Computed values

According to HISS, NiGeF6 (space group No. 148) has a magnetization M of 0.25 μB/atom.
According to DFT (PBEsol), Ba4Ca3ScSb4 (space group No. 121) (remark: doubtful: the average over energy may be far from the value at the Fermi level itself, and can even change the other way) has an electronic DOS in a window of about ±0.4 eV centered on the Fermi energy of 1.253 states/eV per atom.
According to PET-OMat-S+D3(BJ) (machine-learned potential), Li6PN (space group No. 187) (superlattice, 1/1 stacking) has an average volume per atom of 10.8 Å³/atom.
At the r2SCAN meta-GGA level, CsNa2LaBr6 (space group No. 146) shows an average volume per atom of 36.2 Å³/atom.
At the r2SCAN meta-GGA level, lithium niobate-type magnesium titanium trioxide shows a hole eff. mass (directional harmonic avg.) of 1.980 m0.
According to PET-OMat-S+D3(BJ) (machine-learned potential), AgAlSnTe4 (space group I-4) (remark: without LO-TO splitting) has a maximum zone-center phonon frequency (no LO-TO splitting) of 312 1/cm.
At the HSE06+D3(BJ) level, TiPtSSe3 (space group No. 6) (under biaxial strain of +0.75% in the (100) plane) shows an average volume per atom of 19.5 Å³/atom.
At the HSE06 hybrid DFT level, α-VIr (space group No. 65) (+2.4% [010] uniaxial strain, lateral dimensions fixed) shows a softest optical mode frequency at q = 0 (negative if unstable) of 123.7 1/cm.
At the SevenNet-l3i5 (machine-learned potential) level, BeS (beryllium monosulfide) (space group No. 136) ([001] axis strained uniaxially by +0.5%) shows an elastic strain energy of 0.178 meV per atom and an applied uniaxial stress (σ > 0 for tension) of 0.752 GPa.
According to r2SCAN meta-GGA, Al2PSbO8 (space group No. 65) has a softest optical mode frequency at q = 0 (negative if unstable) of 180.2 1/cm, a mean clamped-ion dielectric constant of 3.530 and a directionally averaged long-wavelength refractive index of 1.879.
At the DFT-LDA level, La2PdZnAs2O2 (space group No. 115) shows an electronic DOS in a window of about ±0.2 eV centered on the Fermi energy of 0.456 states/eV per atom.
At the DD-RSH-CAM+SOC level, MgTl2SiSe4 (space group No. 121) shows a calculated VBM–CBM gap of 1.18 eV.